First-principles data

We ran r²SCAN on monoclinic Cu2BeRe6Te3S8 (C2/c) and found that its V/N is 22.7 Å³ per atom.

We ran r2SCAN, from the optical spectrum on monoclinic Sc5HfTi2N8 (C2/m) and found that its plasma frequency ωp of the free electrons is 5.35 eV.

We ran Boltzmann equation in r2SCAN on orthorhombic Be6SiO8 (Pnma) and found that its wave-like tunneling fraction of the lattice thermal conductivity at 300 K from the Boltzmann transport equation with r2SCAN is 1.09 %, its ratio of maximum to minimum directional lattice thermal conductivity at 300 K from the Boltzmann transport equation with the r2SCAN functional is 1.89, its lattice thermal conductivity along the least conductive direction at 300 K (r2SCAN) is 56.5 W m⁻¹ K⁻¹, its mean relative phonon linewidth at 300 K (BTE, r2SCAN) is 0.25 % and its mean κ_lat at T = 300 K obtained by solving the phonon Boltzmann equation with r2SCAN force constants is 80.92 W m⁻¹ K⁻¹.

We ran r²SCAN on tetragonal TaPd2Pt (I4/mmm) and found that its computed VBM–CBM gap is 0.00 eV.

We ran PBEsol on cubic Mo3Ir (Pm-3n) and found that its modulus of rigidity (G) is 118 GPa and its E-modulus is 315 GPa.

We ran phonons at Γ and the response to a field (r2SCAN+rVV10) on tetragonal Sr4PtBi2 (I-42d) (temperature: 900, bands: hse06, carriers: electrons, doping: 19) and found that its low-frequency dielectric constant used as input to AMSET is 29.3 and its effective polar phonon frequency in energy units is 11 meV.

Measurements on Gd2W3O12 (C2/c) find a formation enthalpy of -4607 kJ/mol (298 K). When Gd2W3O12 (P213) is calculated with HSE06, the ΔEf is -2.67 eV atom⁻¹.

We ran r²SCAN on SnNb6Se8 (P-3) and found that its transport spin polarisation Pt (negative for minority spin) is 0.00 %, its minimum plasma frequency over all directions is 0.45 eV, its largest plasma energy ħω_p along any direction is 3.19 eV, its ρ0λ is 60.3 10⁻¹⁶ Ω m², its ρλ along the best axis is 21.2 10⁻¹⁶ Ω m² and its product of bulk resistivity and mean free path along the least favourable axis is 780.3 10⁻¹⁶ Ω m².

When tetragonal ScTiCN (P4/mmm) is calculated with r²SCAN, the magnetization M is 0.00 μB/atom.

When hexagonal CaPo (P63/mmc) is calculated with r2SCAN+rVV10, the energy above the lowest-energy combination of other phases is 16 meV atom⁻¹.

We ran r²SCAN on cubic ReRu3Si4 (Im-3m) and found that its B0 is 287 GPa.

When chalcopyrite AgAlSe2(211) is calculated with r²SCAN, the E_surf is 0.54 J/m2.